Calculated properties

According to HSE06 hybrid DFT, a Si DB (3 C back-bonds) with P on the Si site, Al2O3/4H-SiC(0001) near-interface (d = 0.9 Å into 4H-SiC, interface 1: Al2O3/Si-face 4H-SiC(0001)) (remark: one site in one model; this method missed its lab check) has an isotropic P-31 hyperfine coupling of the atom with the most spin (charge state -1) of 487.5 MHz.